Ti2Co2PdAl5 (P4/mbm) | r2SCAN | Ti-site V_zz: -6.73 ×10²¹ V/m² | EFG asymmetry parameter η at the Ti site: 0.20 | Ti quadrupolar coupling constant C_Q (absolute value): 40.2 MHz | maximum titanium nuclear quadrupole resonance (NQR) frequency: 8.57 MHz | Co-site V_zz: 4.30 ×10²¹ V/m² | EFG asymmetry parameter η at the Co site: 0.65